## monoclinic HfO2(001) fluorinated with 7.6 bridging F/nm², recoil ejection of Hf from the surface, kick 25° from the outward normal at a random open azimuth to the Hf atom, which has 4 Hf-O and 2 Hf-F bonds to the surface and lies 1.13 Å below the highest atom, 1.06 nm² cell at 0 K, one trajectory after a recoil of 30.67 eV, the departing fragment being the kicked atoms with any ligands that hung on them, less any that have broken away
r²SCAN molecular dynamics results
remark: may be off, as the trajectory didn't conserve energy well
rise of the departing fragment at 10.81 fs: 0.56 angstrom
rise of the departing fragment at 20.74 fs: 1.04 angstrom
rise of the departing fragment at 31.24 fs: 1.53 angstrom
rise of the departing fragment at 42.74 fs: 2.01 angstrom
rise of the departing fragment at 57.71 fs: 2.56 angstrom
rise of the departing fragment at 72.68 fs: 3.02 angstrom

## HCl-treated Si(110) (starting termination of one H per top Si, uptake of 4.8 HCl per nm²), recoil ejection of Cl from the surface, kick along the outward normal to the Cl atom, which has 1 Cl-Si bond to the surface and is outermost, 1.25 nm² cell at 0 K, one trajectory after a recoil of 4.766 eV, the departing fragment being the kicked atoms with any ligands that hung on them, less any that have broken away
r²SCAN molecular dynamics results
rise of the departing fragment at 10.27 fs: 0.51 angstrom
rise of the departing fragment at 22.5 fs: 1.04 angstrom
rise of the departing fragment at 37.9 fs: 1.55 angstrom
rise of the departing fragment at 62.1 fs: 2.02 angstrom
rise of the departing fragment at 106.1 fs: 2.52 angstrom
rise of the departing fragment at 178.22 fs: 3.02 angstrom

## fluorinated α-Al2O3(0001), with 15.3 bridging F per nm², then modified (O replaced by 2 F: 2.2 per nm²), recoil ejection of AlF from the surface, kick along the outward normal to the group AlF as a whole, which has 4 Al-F bonds to the surface and whose Al lies 1.34 Å below the highest atom, 1.37 nm² cell at 0 K, one trajectory after a recoil of 13.36 eV, the departing fragment being the kicked atoms with any ligands that hung on them, less any that have broken away
r²SCAN molecular dynamics results
rise of the departing fragment at 77.43 fs: 3.55 angstrom
rise of the departing fragment at 97.37 fs: 4.05 angstrom
rise of the departing fragment at 118.1 fs: 4.54 angstrom